First-principles data

LaCrSe3 (space group Pnma) by r²SCAN -> density 6.23 g/cm³, energy above competing phases -13 meV/atom, cohesive energy 4.60 eV/atom
monoclinic SrV2O6 (space group C2/c) by r2SCAN+U -> density 2.98 g/cm³, energy above competing phases 24 meV/atom
tetragonal DyIr2Si2 (space group P4/nmm) by r²SCAN -> density 12.13 g/cm³, energy above competing phases 28 meV/atom, states at Fermi level 0.43 per eV per atom
rhombohedral Y3Cu2Al7 (space group R-3m) by r²SCAN -> density 4.41 g/cm³, energy above competing phases -8 meV/atom, cohesive energy 4.31 eV/atom, states at Fermi level 0.40 per eV per atom
L21 Co2TiSn by r²SCAN -> density 8.50 g/cm³, energy above competing phases -68 meV/atom, cohesive energy 4.72 eV/atom, states at Fermi level 0.21 per eV per atom [measured: density 8.49 g/cm³ (AlCu2Mn type, X-ray density)]
tetragonal Li2CdGeTe4 (space group I-42m) by r²SCAN -> density 4.72 g/cm³, energy above competing phases 6 meV/atom, cohesive energy 2.76 eV/atom
orthorhombic Sr3Ni4Cu2P6 (space group Immm) by r²SCAN -> density 5.41 g/cm³, energy above competing phases 45 meV/atom, cohesive energy 4.25 eV/atom, states at Fermi level 0.50 per eV per atom
orthorhombic LaPd3In6 (space group Pmmn) by r²SCAN -> density 8.62 g/cm³, energy above competing phases 8 meV/atom, cohesive energy 3.69 eV/atom, states at Fermi level 0.35 per eV per atom
cubic TmRh3C (space group Pm-3m) by r²SCAN -> density 11.61 g/cm³, energy above competing phases 30 meV/atom, states at Fermi level 0.08 per eV per atom
orthorhombic TaW2 (space group Fmmm) by r²SCAN -> density 18.44 g/cm³, energy above competing phases 51 meV/atom, cohesive energy 8.03 eV/atom, states at Fermi level 0.41 per eV per atom
tetragonal CuHg2AlS4 (space group I-4) by r²SCAN -> density 5.91 g/cm³, energy above competing phases 17 meV/atom, cohesive energy 3.11 eV/atom
ZnSb2 (space group I4122) by r2SCAN+rVV10 -> density 6.27 g/cm³, energy above competing phases 77 meV/atom, cohesive energy 2.40 eV/atom, states at Fermi level 0.02 per eV per atom
hexagonal TaWCo6 (space group P-6m2) by r²SCAN -> density 12.71 g/cm³, energy above competing phases 56 meV/atom, cohesive energy 5.53 eV/atom, states at Fermi level 0.53 per eV per atom
orthorhombic Dy5Ru2Te2 (space group Cmce) by r²SCAN -> density 9.09 g/cm³, energy above competing phases 18 meV/atom, states at Fermi level 0.40 per eV per atom
monoclinic Sb2AsSe2 (space group C2/m) by r2SCAN+D4 -> density 5.90 g/cm³, energy above competing phases -3 meV/atom
orthorhombic CsTlNiF6 (space group Imma) by r2SCAN+U -> density 5.34 g/cm³, energy above competing phases 5 meV/atom
rhombohedral Tb2CTe (space group R-3m) by r²SCAN -> density 8.40 g/cm³, energy above competing phases -22 meV/atom, states at Fermi level 0.09 per eV per atom
Cu2MgSiSeS3 (space group Pmn21) by r²SCAN -> density 3.79 g/cm³, energy above competing phases 12 meV/atom, cohesive energy 3.99 eV/atom
rocksalt SnTe (space group Fm-3m) by r²SCAN -> density 6.33 g/cm³, cohesive energy 3.03 eV/atom [measured: density 6.5 g/cm³, cohesive energy 568 kJ/mol (heats of formation)]
tetragonal MgZr3Tc2 (space group P4/mmm) by r²SCAN -> density 7.02 g/cm³, energy above competing phases -6 meV/atom, cohesive energy 5.51 eV/atom, states at Fermi level 0.64 per eV per atom
tetragonal TbTi2Ga4 (space group I4/mmm) by r²SCAN -> density 7.15 g/cm³, energy above competing phases 26 meV/atom, states at Fermi level 0.51 per eV per atom
orthorhombic Ca2MgIr2 (space group Immm) by r²SCAN -> density 7.57 g/cm³, energy above competing phases 15 meV/atom, cohesive energy 4.45 eV/atom, states at Fermi level 0.51 per eV per atom
tetragonal Cu2MgSnTe4 (space group I-42m) by r²SCAN -> density 5.41 g/cm³, energy above competing phases 24 meV/atom, cohesive energy 3.11 eV/atom
trigonal Tl6TeS2 (space group P31m) by vdW-DF-cx -> density 8.66 g/cm³, energy above competing phases 9 meV/atom
Ag2MnSiS4 (space group I-4) by r²SCAN -> density 4.15 g/cm³, energy above competing phases -15 meV/atom, cohesive energy 3.83 eV/atom
In5As3S3 (space group Cm) by r2SCAN+rVV10 -> density 4.92 g/cm³, energy above competing phases 38 meV/atom, cohesive energy 3.39 eV/atom
cubic Gd3Sb5O12 (space group I-43m) by r²SCAN -> density 6.55 g/cm³, energy above competing phases -43 meV/atom, cohesive energy 5.31 eV/atom
orthorhombic KAsO3 (space group P212121) by r²SCAN -> density 3.06 g/cm³, energy above competing phases 10 meV/atom, cohesive energy 4.11 eV/atom
monoclinic MgAl10O16 (space group Cm) by r²SCAN -> density 3.64 g/cm³, energy above competing phases 72 meV/atom, cohesive energy 6.30 eV/atom
Al2SbP (space group I-42d) by r2SCAN+rVV10 -> density 3.53 g/cm³, energy above competing phases 37 meV/atom, cohesive energy 3.91 eV/atom
hexagonal MoRu3 (space group P63/mmc) by r²SCAN -> density 11.86 g/cm³, energy above competing phases -21 meV/atom, cohesive energy 6.17 eV/atom, states at Fermi level 0.98 per eV per atom
rhombohedral Sb8Te3 (space group R-3m) by r2SCAN+rVV10 -> density 6.48 g/cm³, energy above competing phases 4 meV/atom, cohesive energy 2.77 eV/atom, states at Fermi level 0.055 per eV per atom